DFT results

AbA-BcB-stacked parallel H-MoTe₂ bilayer, -4% in-plane biaxial strain, sites labeled bottom to top, uppercase for anions and lowercase for cations; rev-vdW-DF2 (remark: not checked against measurements); potential step (top vacuum minus bottom vacuum) -35.6 mV; in-plane rigid-layer mode frequency 14.8 1/cm; layer-breathing phonon frequency with the layers treated as rigid 24.0 1/cm; splitting between the two highest valence bands at K 43 meV; difference in mean electrostatic potential at the atomic sites (upper layer minus lower) -31.7 mV
aqueous-phase reaction [Ru(H₂O)₆]²⁺ + C₂H₈N₂ → [Ru(C₂H₈N₂)(H₂O)₄]²⁺ + 2 H₂O, ligand, in any protonation state: ethylenediamine; ωB97M-V/SMD//B3LYP-D4 with 12 explicit outer waters plus a DLPNO-CCSD(T) correction found without them (remark: the same calculation in ωB97M-V/SMD missed its lab check; the method's mean absolute error on like measurements is 2.3 log units; a structure keeps a stray imaginary mode); binding constant expressed as log10 K at 25 °C 20.7
monoclinic (P21/c) Hf0.5Zr0.5O2 with Ti on 9.38% of the cation sites, stress-free, one quasi-random Zr15Hf14Ti3O64 cell; DFT-PBEsol (remark: not checked against measurements); shortest lattice parameter of the pseudocubic cell 5.084 angstrom; length of the middle pseudocubic axis 5.168 angstrom; largest of the three pseudocubic cell lengths 5.269 angstrom
cubic indium oxide, Cl on the O site, q = +1, without phonon-carrier scattering; r2SCAN + T-matrix and Boltzmann transport (remark: this method missed its lab check on dopants that give free carriers; the defect's scattering is probably a little low); n_defect for a 10% reduction in κL at 300 K 9.3e+19 per cm³
gaseous HOBr, name: hypobromous acid; ωB97M-V//ωB97X-D3(BJ) (remark: not checked against measurements); vertical IP 10.63 eV; AIE 10.47 eV; vertical electron affinity 0.13 eV; adiabatic electron affinity (AEA) with the anion as a loose complex of fragments 1.86 eV; VDE (fragmented anion, loosely held together) 3.94 eV
wurtzite ZnO in P63mc, interstitial N, net spin 1 μB at charge +2 and 2 μB at charge +1, in a metastable form at charge +2; DFT-HSE06 (remark: one charge is never the lowest (negative U); such barriers missed their lab check, and real ones can be far lower); classical e⁻ capture barrier (CCD curve crossing, q_initial = +2) 0.21 eV; Eb,p (classical, CC diagram, q = +1 before capture) 0.29 eV
amorphous InGaZnO4 of low density (5.24 g/cm³), O atom (bonded to 1 In, 1 Ga and 2 Zn; 2.82 Å from the defect) at an O vacancy (charge 0; the missing O was bonded to 1 In, 1 Ga and 1 Zn; nearest metals Ga at 1.5 Å, In at 1.9 Å, Zn at 3.0 Å, Zn at 3.4 Å and Zn at 3.7 Å); DFT-r2SCAN (remark: not checked against measurements; a learned potential made the glass; with the core hole its sign may differ); O 1s binding energy shift in the initial-state approximation, relative to the O mean in the pristine film 0.37 eV; change in the atom's initial-state O 1s binding energy on introducing the defect 0.10 eV
LaHg3 in P63/mmc, r2SCAN structure; LAK; resistivity–mean free path product for transport along a, constant-λ approximation 15.6 ×10⁻¹⁶ Ω m²; product of bulk resistivity and electron mean free path for current along c, with constant mean free path 15.4 ×10⁻¹⁶ Ω m²; ρλ (constant λ, from direction-averaged σ) 15.6 ×10⁻¹⁶ Ω m²